Crystal	Functional	Remark	Antiphase boundary energy [J m-2]
(2 3 1) anti-phase boundary with a 1/2[1 1̄ 1] shift in CsCl-structured ScAl	RPBE	not checked against measurements	0.320